A (11-20)-oriented film of PdRbF6 (about 8 Å thick (on the ordered crystal's own axes), with Cl for the outermost F) was studied in DFT-PBEsol, where its mean nearest-neighbour (NN) spacing equals 2.109 Å, its vertical height h between the lowest and highest atoms equals 7.851 Å and its distance from a substituted site to the nearest host atom in the film equals 2.246 Å.

the D019 Ir3Mo(0001) surface (4.4 Å film) was studied in r2SCAN+SOC, where its density of states within about 0.2 eV of the Fermi energy equals 1.033 states/eV per atom.

Within r2SCAN0, a neutral Zn vacancy (site 2 of 3) in CdZn5O6 in C222 (24-atom cell) is found to have a calculated energy gap between occupied and unoccupied states of 1.840 eV, a total spin magnetic moment of the cell of 2 Bohr magnetons and a maximum site-projected spin moment of 0.520 Bohr magnetons.

Ag3Sc2Mg2 in R-3m, no. 166 was studied in rev-vdW-DF2 (remark: doubtful: it includes the strain energy of another functional's geometry), where its formation energy equals -0.19 eV atom⁻¹.

Within DFT-r2SCAN, Pb6S2SeTe3 in C2/m, no. 12 is found to have a cell length a of 7.702 Å, a unit-cell parameter b of 13.34 Å, a lattice parameter c of 7.692 Å, a density ρ of 7.888 g/cm³, a mean nearest-neighbour (NN) spacing of 3.080 Å and a lattice parameter β (conventional cell) of 109.5 °.

Within DFT-HSE06, O-site Ge in scheelite-type barium molybdate in I4_1/a, no. 88 (1 in 16) is found to have a ΔE_sub of 6.95 eV.

GaIrTiCa in F-43m, no. 216 was studied in DFT-HSE06, where its calculated VBM–CBM gap equals 1.27 eV.

the MnTiSb(100) surface in Pnma, no. 62 (13.4 Å film) was studied in BEEF-vdW (remark: doubtful: it includes the strain energy of another functional's geometry), where its surface energy per unit area equals 1.10 J m⁻².